First-principles data

DFT-PBEsol run on PtRh₃Al₄ [Im3̄m] (remark: doubtful: the cell and its end members may not have kept one structure) finished: energy of mixing from RhAl and PtAl in the Pm-3m structure = 17.36 meV/atom